Computed values

DFT-LDA gives Ti4NbN5 (R-3m) ([0001] axis strained uniaxially by -1.5%) a density of states within about 0.2 eV of the Fermi energy of 0.378 states/eV per atom, an energy relative to the unstrained structure of 2.890 meV/atom and a uniaxial stress σ (positive in tension) of -6.091 GPa.
r²SCAN+D3(BJ) predicts that alpha-beryllium dichloride (+2% biaxial strain parallel to (100)) has a strain perpendicular to the (100) plane of -1.366 %.
PET-OMAD-S+D3(BJ) (machine-learned potential) predicts that ScInN2 (P3m1) has a Voigt–Reuss–Hill shear modulus of 43.68 GPa, an aggregate Young's modulus Y (VRH) of 119.0 GPa, an elastic constant C11 of 224.6 GPa, an elastic constant C12 of 130.1 GPa, an elastic constant C13 of 112.6 GPa and an elastic constant C33 of 162.0 GPa.
MACE-MPA-0 (machine-learned potential) gives KAg2AuO2 (Imm2) (remark: doubtful: it relaxed to a cell whose proportions differ from the given one's by over 8%) a lowest optical phonon frequency at Γ (imaginary shown as negative) of -76.82 cm^-1.
DFT-LDA predicts that Mg2Zn5O7 (R3m) (+1% biaxial strain parallel to (10-10)) has a computed smallest valence-to-conduction band gap at the same k-point of 0.861 eV.
rev-vdW-DF2 gives Zn2GeO3 (P3m1) a density of 5.178 g/cm^3, a mean distance to the closest neighbouring atom of 2.012 Å, an a-axis length of 3.273 Å, a unit cell dimension c of 8.691 Å and an average distance from the O site to its first coordination shell of 2.032 Å.
DFT (PBE) predicts that EuMnSb2 (I4/mmm) (remark: not the ground state) has a density of 7.281 g/cm^3, a mean distance to the closest neighbouring atom of 2.966 Å, an a-axis length of 4.404 Å, a unit cell dimension c of 21.18 Å and an average nearest-neighbor distance at the 12-coordinate Eu site of 3.412 Å.
PBE+D3(BJ) gives Tl4Ga4S3Se5 (P3m1) (+2% biaxial strain parallel to (0001)) an average volume per atom of 26.9 Å^3/atom.